Formula & System & Functional & Remark & Log10 of the reverse rate constant in s⁻¹ (250 °C) \\
\hline
bare Cu(111) & reaction HfI4 → HfI3* + I* at a full inhibitor layer of butanethiol (bound by BuSH → C4H9S* + ½ H2; 6.1 per nm²), 1.48 nm² cell, gas at 10 Pa & transition-state theory on rev-vdW-DF2//r2SCAN+rVV10 & not checked against measurements; a higher saddle may lie on the way; a product has no bond to the surface, and might desorb; an inhibitor lifts off the surface, over an unknown barrier; an unconfirmed saddle; includes a rearrangement of the surface; the inhibitors move aside, over an unknown barrier; with estimated vibrations & -6.8 \\
amorphous SiO2 with 4.1 OH/nm² & reaction O-H* + Mo(PhEt)2 → O-Mo(PhEt)(PhEt·H)* (Mo(PhEt)2 = bis(ethylbenzene)molybdenum) at a full inhibitor layer of trimethoxy(propyl)silane (bound by Si(nPr)(OMe)3 + H* → SiC5H13O2* + CH4O; 2.8 per nm²), less one molecule per cell,, 1.45 nm² supercell, gas pressure 10 Pa & transition-state theory on HSE06-D3(BJ)//r2SCAN+rVV10 & not checked against measurements; a spectator ligand has slipped on or left its metal; an unconfirmed saddle; one patch of a glass that a learned potential made; the slab has a lower form; with estimated vibrations & 9.4 \\